compound; space group; system; functional; result
HfTi3C4; Cmmm, no. 65; at the lattice parameters of NbTi3C4; LDA+SOC; density of states within about 0.2 eV of the Fermi level 0.148 states/eV per atom
BiSbSeTe2; P2/m, no. 10; +1.5% axial strain along [010] at fixed cross-section; r2SCAN+rVV10; "energy relative to the unstrained cell 1.742 meV/atom; uniaxial stress, positive in tension 1.143 GPa"
TaMn; Pm-3m, no. 221; -; LDA; formation energy -0.28 eV/atom
cubic BAs; F-43m; +1.6% uniaxial strain along [110], other dimensions held; LDA; "energy relative to the unstrained cell 3.403 meV/atom; uniaxial stress, positive in tension 5.174 GPa"